Calculated properties

DFT-r2SCAN predicts that Cr in an interstitial position (Cr_i) in elemental silicon (Si) (at the global minimum of its migration energy profile) (remark: this method missed its lab check) has a relaxation volume (charge +1, Fermi level at the valence band top) of 7.7 Å³ and a relaxation volume (charge +1, Fermi level at the conduction band bottom) of 4.8 Å³.
DFT-r2SCAN predicts that an Os-for-Si substitution (OsSi) in 4H-carborundum (ground-state configuration in each charge state) (remark: not checked against measurements) has a relaxation volume (charge +1, Fermi level at the valence band top) of 5.8 Å³, a relaxation volume (charge +1, Fermi level at the conduction band bottom) of 6.2 Å³, a slope of the formation energy with tensile biaxial strain in the (001) plane (charge +1, Fermi level at the valence band top) of -197 meV/%, a slope of the formation energy with tensile strain under uniaxial stress along [100] (charge +1, Fermi level at the valence band top, minimum over orientations) of -83 meV/% and a slope of the formation energy with tensile strain under uniaxial stress along [100] (charge +1, Fermi level at the valence band top, maximum over orientations) of -71 meV/%.
HSEsol gives a Mg-for-Al substitution next to a Si-for-Al substitution (MgAl–SiAl) in aluminium nitride (AlN) (ground-state configuration in each charge state) (remark: not checked against measurements) a relaxation volume (charge +1, Fermi level at the valence band top) of 1.6 Å³, a relaxation volume (charge +1, Fermi level at the conduction band bottom) of 8.4 Å³, a slope of the formation energy with tensile biaxial strain in the (001) plane (charge +1, Fermi level at the valence band top) of 3 meV/%, a slope of the formation energy with tensile strain under uniaxial stress along [100] (charge +1, Fermi level at the valence band top, minimum over orientations) of -8 meV/% and a slope of the formation energy with tensile strain under uniaxial stress along [100] (charge +1, Fermi level at the valence band top, maximum over orientations) of 6 meV/%.
DFT-r2SCAN gives Ge on N's site in wurtzite GaN (P63mc) (in its lowest form at each charge) (remark: not checked against measurements) a relaxation volume (charge -1, Fermi level at the valence band top) of 19.3 Å³, a relaxation volume (charge -1, Fermi level at the conduction band bottom) of 13.6 Å³, a slope of the formation energy with tensile biaxial strain in the (001) plane (charge -1, Fermi level at the valence band top) of -323 meV/% and a slope of the formation energy with tensile strain under uniaxial stress along [100] (charge -1, Fermi level at the valence band top) of -109 meV/%.
DD-r2SCAN gives interstitial N in alpha-Al2O3 (R-3c) (in its lowest form at each charge) (remark: not checked against measurements) a relaxation volume (charge -1, Fermi level at the valence band top) of 9.5 Å³, a relaxation volume (charge -1, Fermi level at the conduction band bottom) of 1.4 Å³, a slope of the formation energy with tensile biaxial strain in the (001) plane (charge -1, Fermi level at the valence band top) of -351 meV/%, a slope of the formation energy with tensile strain under uniaxial stress along [100] (charge -1, Fermi level at the valence band top, minimum over orientations) of -177 meV/% and a slope of the formation energy with tensile strain under uniaxial stress along [100] (charge -1, Fermi level at the valence band top, maximum over orientations) of -81 meV/%.
DFT-HSE06 predicts that Lu on Hf's site in monoclinic HfO2 (P21/c) (in its lowest form at each charge) (remark: not checked against measurements) has a relaxation volume (charge -1, Fermi level at the valence band top) of 5.3 Å³, a relaxation volume (charge -1, Fermi level at the conduction band bottom) of 5.3 Å³, a slope of the formation energy with tensile biaxial strain in the (001) plane (charge -1, Fermi level at the valence band top) of -128 meV/% and a slope of the formation energy with tensile strain under uniaxial stress along [100] (charge -1, Fermi level at the valence band top) of -68 meV/%.
DFT-r2SCAN predicts that a W-for-Ga substitution (WGa) in indium gallium zinc oxide (InGaZnO4) (P2/m, #10) (ordered cation distribution, stable (not metastable) configuration for each charge state) (remark: not checked against measurements) has a relaxation volume (charge +3, Fermi level at the valence band top) of 17.0 Å³, a relaxation volume (charge +3, Fermi level at the conduction band bottom) of 26.5 Å³, a slope of the formation energy with tensile biaxial strain in the (001) plane (charge +3, Fermi level at the valence band top) of 95 meV/% and a slope of the formation energy with tensile strain under uniaxial stress along [100] (charge +3, Fermi level at the valence band top) of 0 meV/%.
DFT-HSE06 predicts that H in an interstitial position (H_i) in diamond (carbon) (at the global minimum of its migration energy profile) (remark: the same calculation in r2SCAN missed its lab check) has a relaxation volume (charge -1, Fermi level at the valence band top) of 5.3 Å³ and a relaxation volume (charge -1, Fermi level at the conduction band bottom) of 4.5 Å³.
DFT-HSE06 predicts that a Si-for-La substitution next to an O vacancy defect (SiLa–VO) in A-type lanthanum(III) oxide (ground-state configuration in each charge state) (remark: not checked against measurements) has a relaxation volume (charge +1, Fermi level at the valence band top) of 0.0 Å³, a relaxation volume (charge +1, Fermi level at the conduction band bottom) of 0.9 Å³, a slope of the formation energy with tensile biaxial strain in the (001) plane (charge +1, Fermi level at the valence band top) of 222 meV/%, a slope of the formation energy with tensile strain under uniaxial stress along [100] (charge +1, Fermi level at the valence band top, minimum over orientations) of 30 meV/% and a slope of the formation energy with tensile strain under uniaxial stress along [100] (charge +1, Fermi level at the valence band top, maximum over orientations) of 52 meV/%.